Computed values

- rhombohedral Sr3Pd7B2(10-11) surface [#166]: r²SCAN surface energy 1.15 J/m²
- ScSb15Br48 [Cm], (13-1) surface: r²SCAN+rVV10 (remark: perhaps lowered by a distortion) surface energy 0.17 J/m²